Task: estimate the DFT-r2SCAN result for HfCuO<sub>3</sub> (Pc, monoclinic).
Answer: energy of formation -2.5 eV/atom